At the HISS level, a two-dimensional crystal of ordered HfS1.5Se0.5 (P21/m) (2 layers) shows an ionization energy of 6.95 eV.
According to r2SCAN+D3(BJ), the (010) surface of CuInS2 (copper indium sulfide) (Pna21) (11.6 Å film) has an ionization energy of 5.19 eV. Experimentally, CuInS2 (I-42d) has an ionisation energy of 5.05 eV.
According to r2SCAN+D3(BJ), the (100) surface of Ca2AsH (P4/nmm) (10.9 Å film) has an ionization energy of 2.99 eV.
According to HSE12+SOC, the (11-20) surface of Bi2SrLi4 (R-3m) (11.9 Å film) has an ionization energy of 3.82 eV.
According to r2SCAN meta-GGA, a neutral S vacancy in a sheet of GeS (32-atom cell) (remark: doubtful) has an ionization energy of 6.00 eV.
At the r2SCAN meta-GGA level, the (100) surface of IrCs2Cl4Br2 (I4/mmm) (7.4 Å film) shows an ionization energy of 6.26 eV.
According to HSE06 hybrid DFT, the (010) surface of Zn2Ag2TeO6 (C2/m) (4.6 Å film) has an ionization energy of 6.07 eV.
According to DFT (PBEsol), a two-dimensional crystal of P (phosphorus) has an ionization energy of 4.94 eV.
At the r2SCAN+D4 level, the (010) surface of GaAl4P4As (Cm) (3.9 Å film) shows an ionization energy of 6.12 eV.
At the HSE06+D3 level, a two-dimensional crystal of ZnPbTe2 (P3m1) (1 layer) (remark: doubtful) shows an ionization energy of 5.93 eV.
According to HISS, the (010) surface of SnPb2Se3 (Cmmm) (9.1 Å film) has an ionization energy of 4.51 eV.
At the N12-SX level, the (100) surface of Al2Ga3InP6 (C2) (17.6 Å film) shows an ionization energy of 5.83 eV.